* SnTeO4 (Cmmm): PBE0@PBE computed energy band gap 2.12 eV
* LaLuO3 (Pnma), +1% uniaxial strain along [001]: PBE0@PBE computed energy band gap 8.23 eV; vs observed: unstrained LaLuO3 (perovskite, Pnma): optical gap 5.6 eV
* ceria (CeO2): DFT-LDA computed energy band gap 1.97 eV; vs observed: band gap 3.19 eV
* tetragonal Sn2RbCsBr6 (P4/mmm), (100) in-plane biaxial strain of +1%: HSE06@PBE computed energy band gap 1.02 eV
* monoclinic Hf3GeSi2N8 (Pm): RPBE computed energy band gap 2.13 eV
* trigonal YGaN2 (P3m1): DFT (PBEsol) computed energy band gap 0.82 eV
* sanmartinite (WZnO4), (100) in-plane biaxial strain of -1%: PBE0@PBE computed energy band gap 5.38 eV
* β-Si3N4 (P63/m), at 4 GPa, started as P63: PBEsol0 computed energy band gap 6.48 eV; vs observed: Si3N4 (amorphous) at ambient pressure: band gap 5.0 eV (298 K)
* grattarolaite (Fe3PO7): HSEsol (remark: not the ground state) computed energy band gap 3.23 eV
* trigonal Zn5MgO6 (P31m): r2SCAN meta-GGA computed energy band gap 1.62 eV
* W4Se7Te (P3m1): GLLB-SC computed energy band gap 1.07 eV
* h-BN (P63/mmc), +2% uniaxial strain along [0001]: HSE06 hybrid DFT computed energy band gap 4.92 eV; vs observed: unstrained BN (hexagonal, P63/mmc): band gap 5.9 eV
* orthorhombic Sn2Zn3Cu (Pmm2), (100) in-plane biaxial strain of +1.5%: DFT (PBE) computed energy band gap 0.00 eV
* trigonal ZnCaMgO3 (P3m1): DFT (PBEsol) computed energy band gap 1.87 eV
* orthorhombic Sr2OI2 (Cmmm): revPBE computed energy band gap 2.68 eV
* tetragonal SnHfPb2O6 (P4/mmm), under 2.5 GPa: HSE06@PBE computed energy band gap 3.61 eV
* beta-Sn3N4: DFT (PBE) computed energy band gap 0.18 eV; vs observed: Sn3N4 (γ, spinel, Fd-3m): band gap 1.6 eV (direct, approximate)
* 14H-SiC, (0001) in-plane biaxial strain of +2%: GFN1-xTB (tight binding) computed energy band gap 2.11 eV; vs observed: unstrained SiC (6H, P63mc): band gap 2.86 eV (298 K, indirect)
* rhombohedral Zr4HfO10 (R-3m): r2SCAN meta-GGA computed energy band gap 3.91 eV
* orthorhombic Al4Pt2W3 (C222): DFT (PBEsol) computed energy band gap 0.00 eV
* hexagonal GaScIn2O6 (P-6m2): HSE06 hybrid DFT computed energy band gap 3.53 eV
* HfNbTe4, sheet: MS2 computed energy band gap 0.00 eV
* trigonal ZnCoO2 (P3m1), (0001) in-plane biaxial strain of +1.2%: DFT (PBEsol) computed energy band gap 0.00 eV
* orthorhombic Sn2Si5 (Imma): DFT (PBE) computed energy band gap 0.00 eV